Simulation summary

With DFT (LDA), we obtain for a substitutional silicon impurity at the gallium site (Si_Ga) (site 1 of 2) in orthorhombic Ga4Al3P7 in No. 44 (1-in-8 replacement) a theoretical maximum gap around the Fermi energy of 1.236 eV and a theoretical energy gap between occupied and unoccupied states of 0.000 eV.
With DFT (PBEsol), we obtain for rhombohedral Sc4AgIn2Ga in No. 166 a bulk modulus B of 81 GPa.
Calculations on a (101)-oriented tetragonal Mn3B2 surface in No. 127 (6.4 Å thick layer) with AM05 (remark: doubtful: it includes the strain energy of another functional's geometry) yield a surface energy per unit area of 3.7 J/m².
Calculations on a (100)-oriented tetragonal RhCu surface in No. 141 (11.1 Å thick layer) with DFT (r2SCAN) yield a surface energy per unit area of 2.1 J/m².